substitutional Nb at a top-layer Al site of the Al-terminated NiAl(100) surface; rev-vdW-DF2 (remark: this method missed its lab check on pure metals; the clean slab may be magnetic); substitution energy (Nb taken from solid Nb, Al returned to solid Al): 1.31 eV
Bi on Cu's site in amorphous Cu50Ta50, mean over sites; RPBE on r2SCAN geometries (remark: not checked against measurements; a learned potential made the glass; only 2 sites gave a value); substitution energy (against bulk Bi and bulk Cu): 1.53 eV
Si-terminated hexagonal MoSi2(10-11) with one Mo atom 2.4 Å below the surface replaced by H, side-of-vacancy site for H, vacancy formation energy included; BEEF-vdW on rescaled rev-vdW-DF2 geometries (remark: the same calculation in rev-vdW-DF2 missed its lab check on pure metals); substitution energy (H taken from gaseous ½ H2, Mo returned to solid Mo): 3.31 eV; segregation energy (from the like site 4.6 Å deep, negative if this site is favored): -0.47 eV
Na on Ta's site in amorphous Ir45Ta55, mean over sites; PBEsol on r2SCAN geometries (remark: not checked against measurements; a learned potential made the glass; only 2 sites gave a value); substitution energy (against bulk Na and bulk Ta): 3.24 eV
substitutional Na on the W site in amorphous W39Si23N38, unweighted average over sites; PBEsol on r2SCAN geometries (remark: not checked against measurements; a learned potential made the glass); substitution energy (against bulk Na and bulk W): 0.96 eV
Zr_Co defect at a site 1.9 Å under the (0001) surface of ferromagnetically ordered Co; BEEF-vdW on rescaled rev-vdW-DF2 geometries (remark: the same calculation in rev-vdW-DF2 missed its lab check on pure metals); substitution energy (Zr taken from solid Zr, Co returned to ferromagnetic solid Co): 0.24 eV; segregation energy (from the like site 4.0 Å deep, negative if this site is favored): -0.10 eV
Ni in place of one Si atom 0.7 Å below the Si/Ti-terminated TiSi(210) surface, axes b < c < a; RPBE on rescaled rev-vdW-DF2 geometries (remark: the same calculation in rev-vdW-DF2 missed its lab check on pure metals); substitution energy (Ni taken from ferromagnetic solid Ni, Si returned to solid Si): 1.01 eV; segregation energy (from the like site 5.0 Å deep, negative if this site is favored): 0.22 eV
Sn on W's site in amorphous W64B20N16, mean over sites; RPBE on r2SCAN geometries (remark: not checked against measurements; a learned potential made the glass); substitution energy (against bulk Sn and bulk W): 2.42 eV
Sb substituting for one Si atom at a depth of 3.3 Å in Ni/Si-terminated NiSi(010), axes chosen so that b < a < c; rev-vdW-DF2 (remark: this method missed its lab check on pure metals); substitution energy (Sb taken from gaseous SbH3 minus 3/2 H2, Si returned to solid Si): -0.03 eV; segregation energy (from the like site 5.0 Å deep, negative if this site is favored): -0.09 eV
Ru(10-11) slab with a single As-for-Ru substitution at 4.4 Å depth; BEEF-vdW on rescaled rev-vdW-DF2 geometries (remark: the same calculation in rev-vdW-DF2 missed its lab check on pure metals); substitution energy (As taken from gaseous AsH3 minus 3/2 H2, Ru returned to solid Ru): 0.02 eV
Pt in place of one Ti atom 2.8 Å below the Si/Ti-terminated C54-TiSi2(131) surface, axes a < b < c; rev-vdW-DF2 (remark: this method missed its lab check on pure metals); substitution energy (Pt taken from solid Pt, Ti returned to solid Ti): 1.11 eV; segregation energy (from the like site 4.6 Å deep, negative if this site is favored): 0.21 eV
Pt in place of one Si atom 2.6 Å below the Si/Ti-terminated Ti5Si3(0001) surface; BEEF-vdW on rescaled rev-vdW-DF2 geometries (remark: the same calculation in rev-vdW-DF2 missed its lab check on pure metals); substitution energy (Pt taken from solid Pt, Si returned to solid Si): 0.34 eV; segregation energy (from the like site 5.1 Å deep, negative if this site is favored): -0.30 eV
Co/Si-terminated (110) face of CoSi2 with one titanium atom substituted at a top-layer cobalt site; BEEF-vdW on rescaled rev-vdW-DF2 geometries (remark: the same calculation in rev-vdW-DF2 missed its lab check on pure metals); substitution energy (Ti taken from solid Ti, Co returned to ferromagnetic solid Co): 0.23 eV
Rh in place of one Ir atom 0.6 Å below the Si-terminated IrSi(011) surface, axes b < a < c; r2SCAN+rVV10 on rescaled rev-vdW-DF2 geometries (remark: the same calculation in rev-vdW-DF2 missed its lab check on pure metals); substitution energy (Rh taken from solid Rh, Ir returned to solid Ir): -0.31 eV; segregation energy (from the like site 3.5 Å deep, negative if this site is favored): 0.01 eV
single Pd-for-Ni substitution (site depth 0.7 Å) in Ni-terminated δ-Ni2Si(100), axes chosen so that b < a < c; BEEF-vdW on rescaled rev-vdW-DF2 geometries (remark: the same calculation in rev-vdW-DF2 missed its lab check on pure metals; the clean slab may be magnetic); substitution energy (Pd taken from solid Pd, Ni returned to ferromagnetic solid Ni): -0.23 eV
As_Ni defect at a site 1.7 Å under the (100) surface of ferromagnetically ordered Ni; BEEF-vdW on rescaled rev-vdW-DF2 geometries (remark: the same calculation in rev-vdW-DF2 missed its lab check on pure metals); substitution energy (As taken from gaseous AsH3 minus 3/2 H2, Ni returned to ferromagnetic solid Ni): -1.06 eV; segregation energy (from the like site 5.2 Å deep, negative if this site is favored): 0.12 eV
Pd substituting for one Ir atom at a depth of 0.3 Å in Al/Ir-terminated IrAl(110); RPBE on rescaled rev-vdW-DF2 geometries (remark: the same calculation in rev-vdW-DF2 missed its lab check on pure metals); substitution energy (Pd taken from solid Pd, Ir returned to solid Ir): -0.31 eV; segregation energy (from the like site 4.4 Å deep, negative if this site is favored): -0.71 eV
W(110) with one top-layer W atom replaced by Sc; RPBE on rescaled rev-vdW-DF2 geometries (remark: the same calculation in rev-vdW-DF2 missed its lab check on pure metals); substitution energy (Sc taken from solid Sc, W returned to solid W): -0.91 eV; segregation energy (from the like site 4.4 Å deep, negative if this site is favored): -1.10 eV
Pt(111) with one top-layer Pt atom replaced by Sc; RPBE on rescaled rev-vdW-DF2 geometries (remark: the same calculation in rev-vdW-DF2 missed its lab check on pure metals); substitution energy (Sc taken from solid Sc, Pt returned to solid Pt): -3.66 eV; segregation energy (from the like site 4.6 Å deep, negative if this site is favored): 0.44 eV
Si-terminated MnP-type RhSi(011) with Nb substituted for one Rh atom 0.8 Å below the surface, axes chosen so that b < a < c; RPBE on rescaled rev-vdW-DF2 geometries (remark: the same calculation in rev-vdW-DF2 missed its lab check on pure metals); substitution energy (Nb taken from solid Nb, Rh returned to solid Rh): 2.03 eV; segregation energy (from the like site 3.3 Å deep, negative if this site is favored): 0.39 eV
substitutional scandium impurity on a host site 2.2 Å below the stepped (211) face of iridium; RPBE on rescaled rev-vdW-DF2 geometries (remark: the same calculation in rev-vdW-DF2 missed its lab check on pure metals); substitution energy (Sc taken from solid Sc, Ir returned to solid Ir): -2.36 eV; segregation energy (from the like site 4.6 Å deep, negative if this site is favored): -0.58 eV
substitutional In on the Ti site in amorphous Ti47N33O20, unweighted average over sites; r²SCAN (remark: not checked against measurements; a learned potential made the glass); substitution energy (against bulk In and bulk Ti): 5.21 eV
substitutional Pd on the Ru site in amorphous Ru80P20, unweighted average over sites; r²SCAN (remark: not checked against measurements; a learned potential made the glass); substitution energy (against bulk Pd and bulk Ru): 0.15 eV
Ir in place of one Rh atom 1.8 Å below the Rh(100) surface; rev-vdW-DF2 (remark: this method missed its lab check on pure metals); substitution energy (Ir taken from solid Ir, Rh returned to solid Rh): -0.10 eV; segregation energy (from the like site 3.7 Å deep, negative if this site is favored): -0.03 eV
Zr substituting for one Co atom at a depth of 0.2 Å in Al/Co-terminated CoAl(110); BEEF-vdW on rescaled rev-vdW-DF2 geometries (remark: the same calculation in rev-vdW-DF2 missed its lab check on pure metals); substitution energy (Zr taken from solid Zr, Co returned to ferromagnetic solid Co): 0.56 eV; segregation energy (from the like site 4.1 Å deep, negative if this site is favored): -2.18 eV
Pt on Ti's site in amorphous Ti47N33O20, mean over sites; RPBE on r2SCAN geometries (remark: not checked against measurements; a learned potential made the glass); substitution energy (against bulk Pt and bulk Ti): 3.30 eV
substitutional Li on the W site in amorphous W4N, unweighted average over sites; PBEsol on r2SCAN geometries (remark: not checked against measurements; a learned potential made the glass); substitution energy (against bulk Li and bulk W): 0.73 eV
Cu(110) slab with a single Nb-for-Cu substitution at 1.2 Å depth; BEEF-vdW on rescaled rev-vdW-DF2 geometries (remark: the same calculation in rev-vdW-DF2 missed its lab check on pure metals); substitution energy (Nb taken from solid Nb, Cu returned to solid Cu): 1.21 eV; segregation energy (from the like site 3.7 Å deep, negative if this site is favored): 0.00 eV
substitutional Nb at a top-layer Si site of the Si-terminated PtSi(011) surface, axes chosen so that b < a < c; RPBE on rescaled rev-vdW-DF2 geometries (remark: the same calculation in rev-vdW-DF2 missed its lab check on pure metals; magnetic, but relaxed without spin); substitution energy (Nb taken from solid Nb, Si returned to solid Si): 2.06 eV; segregation energy (from the like site 5.1 Å deep, negative if this site is favored): 0.26 eV
Al-terminated Al3Ti(110) surface with one Al atom at 5.4 Å depth replaced by H, side-of-vacancy site for H, vacancy formation energy included; r2SCAN+rVV10 on rescaled rev-vdW-DF2 geometries (remark: the same calculation in rev-vdW-DF2 missed its lab check on pure metals); substitution energy (H taken from gaseous ½ H2, Al returned to solid Al): 2.32 eV
substitutional Ga on the Ta site in amorphous Ta50Si20N30, unweighted average over sites; PBEsol on r2SCAN geometries (remark: not checked against measurements; a learned potential made the glass); substitution energy (against bulk Ga and bulk Ta): 1.61 eV
substitutional Rh at a top-layer Si site of the Si-terminated Mo3Si(110) surface; BEEF-vdW on rescaled rev-vdW-DF2 geometries (remark: the same calculation in rev-vdW-DF2 missed its lab check on pure metals); substitution energy (Rh taken from solid Rh, Si returned to solid Si): 1.45 eV; segregation energy (from the like site 3.2 Å deep, negative if this site is favored): 0.18 eV